Calculated properties

MACE-MPA-0 (machine-learned potential) predicts that Cu$_4$O$_2$SeS in P2$_1$, monoclinic (superlattice with 2/2 periodicity) (remark: doubtful) has a formation energy of -0.35 eV atom⁻¹.